Simulation summary

| Formula | Symmetry | Theory | Result | observed |
|---|---|---|---|---|
| MgAg7K24F48 | P-1, #2 | r²SCAN | volume 16.4 Å³ per atom | - |
| silver aluminium sulfide (AgAlS2) | P3m1, #156 | HISS | calculated band gap by HISS 3.42 eV; calculated excess of the least direct gap over the band gap by HISS 0.10 eV | AgAlS2 (chalcopyrite, I-42d): band gap 3.13 eV |
| Al7GaZn16Cu8S32 | I-42m, #121 | B3LYP | volume 20.1 Å³ per atom | - |
| TiCrBr6 | P-31c, #163 | HSE | calculated band gap 2.09 eV | - |